DFT results

Within r2SCAN+U, trigonal InAlMoO<sub>6</sub> (space group P321) is found to have a shear modulus of 84 GPa.

Within r2SCAN, tetragonal KYbIn<sub>5</sub> (space group P4/mmm) is found to have a volume of 31.6 Å³/atom.